When Bi on Zr's site in monoclinic ZrO2 in P21/c (charge 0, spin 1/2, about C1 symmetry, nucleus: O with 2 Zr at 2.07 to 2.09 Å and 1 Bi at 2.20 Å, 2.2 Å from the atom with the most spin) is calculated with DD-PBE0 on HSE06 geometries (remark: this charge is never the stable one), the isotropic ¹⁷O hyperfine coupling a is -13.6 MHz, the axial ¹⁷O hyperfine coupling b (A∥ = a + 2b) is -13.1 MHz, the quadrupole coupling eQVzz/h of ¹⁷O is -2.34 MHz and the net spin on the atom (in its Voronoi cell) is 0.077 electrons.
When Li_Ga–Be_Ga in beta-gallia in C2/m (charge -2, spin 1/2, on the Ga site with 4 O at a mean 1.84 Å and the Ga site with 6 O at a mean 2.00 Å, about C1 symmetry, nucleus: O with 1 Be at 1.66 Å and 2 Ga at 1.93 Å, 2.6 Å from the atom with the most spin) is calculated with HSE06, the isotropic ¹⁷O hyperfine coupling a is -6.22 MHz, the axial ¹⁷O hyperfine coupling b (A∥ = a + 2b) is -7.56 MHz, the quadrupole coupling eQVzz/h of ¹⁷O is 4.77 MHz, the field-gradient asymmetry η is 0.09, the net spin on the atom (in its Voronoi cell) is 0.041 electrons and the net s spin on the atom (in its PAW sphere) is 0.001 electrons.
We ran DD-PBE0 on HSE06 geometries on the Co_Hf defect in ordered Hf0.5Zr0.5O2 in Pc (polar orthorhombic phase, Hf and Zr in alternate (001) planes, charge -1, spin 2, about C1 symmetry, nucleus: O with 1 Hf at 2.10 Å, 2 Zr at 2.11 to 2.23 Å and 1 Co at 2.22 Å, 2.22 Å from the atom with the most spin) and found that its isotropic ¹⁷O hyperfine coupling a is -9.17 MHz, its axial ¹⁷O hyperfine coupling b (A∥ = a + 2b) is -3.66 MHz, its quadrupole coupling eQVzz/h of ¹⁷O is -1.05 MHz and its net spin on the atom (in its Voronoi cell) is 0.079 electrons.
When Zr_Al–Ca_Al in alpha-aluminium oxide in R-3c (charge +2, spin 1, about C1 symmetry, nucleus: O with 3 Al at 1.86 to 1.93 Å, 1 Ca at 2.14 Å and 1 O at 2.14 Å, 2.14 Å from the atom with the most spin) is calculated with HSE06, the isotropic ¹⁷O hyperfine coupling a is -33.4 MHz, the axial ¹⁷O hyperfine coupling b (A∥ = a + 2b) is -34.1 MHz, the quadrupole coupling eQVzz/h of ¹⁷O is -6.28 MHz, the field-gradient asymmetry η is 0.27, the net spin on the atom (in its Voronoi cell) is 0.407 electrons and the net s spin on the atom (in its PAW sphere) is 0.011 electrons.
When Sr_Hf–Sr_Hf in orthorhombic hafnium dioxide in Pca2_1 (charge 0, spin 1, about C1 symmetry, nucleus: O with 1 O at 2.07 Å, 2 Hf at 2.10 to 2.11 Å and 1 Sr at 2.32 Å, with the most spin) is calculated with HSE06 (remark: the electron may be partly the host's own), the isotropic ¹⁷O hyperfine coupling a is -29.4 MHz, the axial ¹⁷O hyperfine coupling b (A∥ = a + 2b) is -49.4 MHz, the quadrupole coupling eQVzz/h of ¹⁷O is -10.1 MHz, the field-gradient asymmetry η is 0.34, the net spin on the atom (in its Voronoi cell) is 0.615 electrons and the net s spin on the atom (in its PAW sphere) is 0.011 electrons.
When V_Mg–Li_Mg in periclase (magnesia) (charge -1, spin 1, about C2v symmetry, nucleus: O with 5 Mg at 1.99 to 2.06 Å, 3.04 Å from the atom with the most spin, mean of 2 alike) is calculated with PBEsol on HSE06 geometries, the isotropic ¹⁷O hyperfine coupling a is -0.79 MHz, the axial ¹⁷O hyperfine coupling b (A∥ = a + 2b) is -3.23 MHz, the quadrupole coupling eQVzz/h of ¹⁷O is 1.15 MHz and the net spin on the atom (in its Voronoi cell) is 0.044 electrons.
When Na on Sr's site next to Na on Sr's site in tetragonal SrTiO3 in I4/mcm (charge -1, spin 1/2, about C1 symmetry, nucleus: O with 2 Ti at 2.07 Å and 2 Sr at 2.75 to 2.79 Å, with the most spin) is calculated with HSE06 (remark: this charge is never the stable one; some of the distortion may be the host's own), the isotropic ¹⁷O hyperfine coupling a is -41.9 MHz, the axial ¹⁷O hyperfine coupling b (A∥ = a + 2b) is -112 MHz, the quadrupole coupling eQVzz/h of ¹⁷O is -13.3 MHz, the field-gradient asymmetry η is 0.25, the net spin on the atom (in its Voronoi cell) is 0.754 electrons and the net s spin on the atom (in its PAW sphere) is 0.011 electrons.